First-principles data

- CH$_3$OH(ad) on a Ru(0001) slab preloaded with 1.3 C5H4Et groups per nm², in-plane cell area 1.59 nm²: rev-vdW-DF2 net Bader charge on the adsorbate -0.01 e, work function change on adsorption -0.29 eV, highest harmonic wavenumber of the adsorbate 3460 cm-1
- CH$_2$CHCHC adsorbed on the Al-terminated Al$_3$Ti(110) surface: rev-vdW-DF2 net Bader charge on the adsorbate -2.35 e, work function change on adsorption (one adsorbate per 1.4 nm²) -0.15 eV, highest harmonic wavenumber of the adsorbate 3104 cm-1
- CF adsorbed on TiN(111), with a full layer of NH in the places of the next N, coverage 1.08 per nm², intact: r2SCAN+rVV10 (remark: an idealized termination; at best metastable, as a reacted form is lower in r2SCAN+rVV10; a bond of the surface opens) net Bader charge on the adsorbate 0.26 e, work function change on adsorption 0.17 eV, magnitude of the adsorbate's Hirshfeld spin moment 0.00 μB
- CHOH adsorbed on Rh(211) precovered with 1.7 hfac per nm², 1.78 nm² cell, hfac: hexafluoroacetylacetonate: rev-vdW-DF2 (remark: the search may have missed a lower arrangement of the layer) net Bader charge on the adsorbate -0.01 e, work function change on adsorption 0.01 eV, highest harmonic wavenumber of the adsorbate 3552 cm-1